DFT results

tetragonal WGe$_2$ (tungsten digermanide) in No. 139, point defect Vac$_\text{Ge}^{×}$, 27-atom cell; PBE; average DOS within approximately ±0.4 eV of the Fermi level: 0.386 states/eV per atom
trigonal MoReSn$_2$S$_8$ in No. 156, point defect Vac$_\text{S}^{×}$ (site 1 of 8), 36-atom cell; LDA; average DOS within approximately ±0.4 eV of the Fermi level: 0.341 states/eV per atom
rhombohedral FeNiSi$_4$ in No. 166, point defect Co$_\text{Fe}$, 1 in 4; LDA; average DOS within approximately ±0.4 eV of the Fermi level: 0.373 states/eV per atom
HfTiSiGe in Pmmm; PBEsol; average DOS within approximately ±0.4 eV of the Fermi level: 0.576 states/eV per atom